rigid-ion Morse (force field) gives SnGeO4 (space group Pnc2, orthorhombic) a mixing enthalpy with respect to Pbcn SnO2 and Pbcn GeO2 of 21.99 meV/atom.